Simulation summary

Bi atom occupying an Nb site in amorphous Ni60Nb40, mean across local environments, one per site; PBEsol on r2SCAN geometries (remark: not checked against measurements; a learned potential made the glass; only 1 site gave a value; sites were chosen for an easy hop of the host's atom); binding energy to a neighboring Nb vacancy (positive = attractive): 0.10 eV